DFT results

Compound & Case & Method & Remark & Reverse E$_{a}$ relative to isolated adsorbed products [eV] \\
\hline
SiI_ads → I_ads + Si_ads on Si-precovered Mo(110), with 16.9 × 10^14 Si atoms/cm² already on the surface & surface cell area 1.12 nm² & optB88-vdW//rev-vdW-DF2 & the same calculation in rev-vdW-DF2 missed its lab check on clean surfaces' barriers; the barrier may be too high, as the path starts above the reactants' lowest state; the saddle has no imaginary mode on a rigid slab & 0.32 \\